MACE-MPA-0 (machine-learned potential) run on Sc5IrGa2 (space group I4/mmm) finished: lowest optical phonon at the zone centre (negative if imaginary) = 29.02 cm⁻¹
r²SCAN+D3(BJ) run on C₂I₄O₂Pt₂ (space group #15), at 6 GPa finished: hole mass (harmonic mean over directions) = 1.378 m_e
GGA-PBEsol run on Ti₃Co₃RuAl (space group #20) finished: magnetic moment = 0.21 μB/atom
r²SCAN-L run on FeSi-type PdAl finished: volume = 14.5 Å³/atom
GGA-PBEsol run on PbZnSSe (space group #186) (remark: doubtful) finished: hole mass (harmonic mean over directions) = 0.548 m_e
SevenNet-l3i5 (machine-learned potential) run on Cu3AgGa2Al2Te8 (space group C2), -0.8% biaxial strain in the (001) plane finished: volume = 28.6 Å³/atom
MACE-MPA-0 (machine-learned potential) run on LiP₃O₈ (space group #12) (remark: doubtful: it relaxed to a cell whose proportions differ from the given one's by over 8%; without LO-TO splitting) finished: highest zone-center phonon = 1249 cm-1
LDA run on Nb₂RuIrO₈ (space group #44), +1.5% biaxial strain in the (001) plane, other dimensions held finished: magnetic moment = 0.05 μB/atom
SevenNet-0 (machine-learned potential) run on AlCoNiCu (space group #47) (remark: doubtful: it relaxed to a cell whose proportions differ from the given one's by over 8%; without LO-TO splitting) finished: highest zone-center phonon = 299 cm-1
WC run on MoIr₃ (space group #194), -1% biaxial strain in the (0001) plane finished: calculated band gap = 0.00 eV
r²SCAN run on LaNiAl (space group #187) finished: volume = 22.0 Å³/atom
MS-PBEl run on V₅Al₄ (space group #139) finished: density of states within about 0.2 eV of the Fermi level = 0.530 states/eV per atom